{"compound": "dititanium nitride", "space_group": "P4₂/mnm", "system": "Pd solute, Δμi ≤ 0 and vacancy E_f ≥ 0 as the only bounds on the rich limits, no limits from other compounds", "method": "optB86b-vdW on r2SCAN geometries", "remark": "the same calculation in r2SCAN missed its lab check", "activation energy for Ti-vacancy-mediated diffusion at equilibrium under Ti-rich conditions, referenced to the most stable site [eV]": 5.61, "Q (V_Ti mechanism, equilibrium, N-rich, from the most stable site) [eV]": 3.43}